Simulation summary

Compound & Case & Theory & d$_{min}$(C–N), q = +1 [Å] & C off-site displacement, q = +1 [Å] \\
\hline
beta-silicon nitride & carbon on the silicon site ($\mathrm{C_{Si}}$) & HSE06 hybrid DFT & 1.37 & 0.67 \\